Simulation summary

## Al₃As₅Ga₂InP in Cm, no. 8
TPSS results
remark: doubtful: it includes the strain energy of another functional's geometry
energy relative to the composition-weighted average of InAl₅PAs₅ and InGa₅PAs₅ in their Cm forms: 2.633 meV per atom